First-principles data

Bi2Se (space group P-3m1) / rev-vdW-DF2 / net magnetic moment μ: 0.00 μB per atom
SrCrHf7O16 (space group P1) / PBE0 (remark: the magnetic order is undecided) / net magnetic moment μ: 0.16 μB per atom